Calculated properties

According to transition-state theory on rev-vdW-DF2//r2SCAN+rVV10, the reaction Ru(C6H6)(chd) → Ru(C6H6)* + chd (with further changes of bonds; Ru(C6H6)(chd) = (benzene)(1,3-cyclohexadiene)ruthenium) on amorphous SiO$_{2}$ with 4.1 OH/nm² (surface cell area 1.45 nm², p = 10 Pa) (remark: this method missed its lab check on sticking probabilities; a lower path may exist; one patch of a glass that a learned potential made; other bonds change too; the products lie above the transition state; the slab has a lower form) has an Arrhenius activation energy E$_{a}$ with the adsorbed state as initial state, T = 250 °C of 1.52 eV, a log10 k$_{fwd}$ (k$_{fwd}$ in s⁻¹, adsorbed reactant) at 250 °C of -1.8 and a decadic logarithm of the reaction probability per incident molecule at 250 °C of -11.8. At the transition-state theory on ωB97M-V//r2SCAN+rVV10 level, the reaction N-H* + Hf(NMe2)4 → N-Hf(NMe2)3* + HNMe2 (Hf(NMe2)4 = tetrakis(dimethylamido)hafnium) at a full inhibitor layer of CF3COOH (bound by CF3COOH + NH2* → C2O2F3* + NH3; 3.4 per nm²), less one molecule per cell, on amorphous Si$_{3}$N$_{4}$ with 4.3×10¹⁴ cm⁻² NH$_{2}$ and 4.3×10¹⁴ cm⁻² NH (surface cell area 1.16 nm², p = 10 Pa) (remark: not checked against measurements; its edge-sharing tetrahedra may be unusually reactive; one patch of a glass that a learned potential made; the slab has a lower form; with estimated vibrations) shows an Arrhenius activation energy E$_{a}$ with the adsorbed state as initial state, T = 250 °C of 0.65 eV, a log10 k$_{fwd}$ (k$_{fwd}$ in s⁻¹, adsorbed reactant) at 250 °C of 3.1, a log10 of the reverse rate constant in s⁻¹ at 250 °C of 11.5 and a decadic logarithm of the reaction probability per incident molecule at 250 °C of -8.9.